compound	symmetry	method	result
BiAu3La3SbPH3	R3, No. 146	rMS-RPBEl	cell volume per atom 20 Å3/atom
InGaAl2P2Sb2	Pm	MGGAC	conduction-band effective mass 0.24 m_e